Q: What does r2SCAN give for the Σ3 (111)[1-10] symmetric tilt grain boundary in fcc Ir (pulled along its normal at 0 K with the lateral lattice held, 12-site bicrystal 2.7 Å across at its narrowest with boundaries 13 Å apart, 450 eV cutoff)?
A: The mean lateral stress (at the highest normal stress, tension positive) is 15.3 GPa and the shear stress on the boundary plane (at the highest normal stress) is 0.0 GPa.

Q: What does r2SCAN give for Bi substituting for Cu at the Σ5 (310)[001] symmetric tilt grain boundary in fcc Cu (one Bi atom per 0.20 nm² of boundary, pulled along its normal at 0 K with the lateral lattice held, 40-site bicrystal 3.6 Å across at its narrowest with boundaries 12 Å apart)?
A: The mean lateral stress (at the highest normal stress, tension positive) is 6.7 GPa and the shear stress on the boundary plane (at the highest normal stress) is 0.0 GPa.

Q: What does r2SCAN give for the (101)[010] symmetric tilt grain boundary in C11b WSi2 (elongated perpendicular to the interface at 0 K, in-plane lattice constrained, 24-site bicrystal, least width 3.2 Å, interfaces separated by 12 Å, 450 eV cutoff)?
A: The mean lateral stress (at the highest normal stress, tension positive) is 11.7 GPa and the shear stress on the boundary plane (at the highest normal stress) is 0.0 GPa.

Task: estimate the r2SCAN result for the Σ = 9 (114) symmetric tilt boundary about [1-10] in bcc molybdenum decorated with interstitial carbon (36-site bicrystal (narrowest width 4.5 Å, GBs 14 Å apart) with one C per 0.21 nm² of GB, stretched normal to the GB plane at 0 K with the lateral cell vectors frozen).
Answer: mean lateral stress (at the highest normal stress, tension positive) 22.9 GPa and shear stress on the boundary plane (at the highest normal stress) 0.0 GPa